DFT results

When hexagonal Mn3GeSn2 [P6/mmm, no. 191] (FM) is calculated with GGA-PBEsol, the mean density of states in a window of roughly ±0.4 eV centred on E_F is 0.745 states/eV per atom, the degree of spin polarisation around E_F is 3.97 % and the largest atomic spin magnetic moment is 2.187 μ_B. When tetragonal Ni-Au compound NiAu8 [I4/mmm, no. 139] is calculated with BEEF-vdW (remark: doubtful: it includes the strain energy of another functional's geometry), the formation enthalpy is 0.06 eV per atom.